DFT results

We ran LDA+U on Mo2Nb2O11 [R-3m] (keeping the V2Mo2O11 lattice) (remark: doubtful) and found that its directional harmonic mean hole mass ⟨1/mh*⟩⁻¹ is 2.094 m_e.
We ran DFT (PBE) on 2H-silicon carbide [P63mc] and found that its directional harmonic mean hole mass ⟨1/mh*⟩⁻¹ is 0.703 m_e. In experiments on SiC (phase not stated), the hole mass is 1 m_e.
When TiHfPb2O6 [P4/mmm] is calculated with mBJ, the directional harmonic mean hole mass ⟨1/mh*⟩⁻¹ is 0.548 m_e.
When Ga3AlB2N6 [Cm] is calculated with DFT (LDA) (remark: doubtful), the directional harmonic mean hole mass ⟨1/mh*⟩⁻¹ is 0.858 m_e.